Within LAK on r2SCAN geometries, a Zn atom (with a share of the trapped electrons; neighbours O at 1.99 and 2.01 Å; nearest metal Ga at 2.41 Å; 2.21 Å from the defect) at an O vacancy holding one H (charge -1; as H on metal; the missing O was bonded to 2 Ga and 2 Zn; nearest metals Zn at 1.9 Å, Ga at 2.1 Å, Ga at 2.1 Å, Zn at 2.2 Å and Zn at 3.2 Å) in amorphous Ga-Zn oxide (Ga:Zn = 1:1) (remark: such values missed their lab check; a learned potential made the glass; metals trap two of the electrons, and in HSE06 such forms are almost never as stable as charge +1) is found to have a ⁶⁷Zn quadrupolar coupling constant C_Q of 46.7 MHz and a quadrupole asymmetry parameter η of 0.46.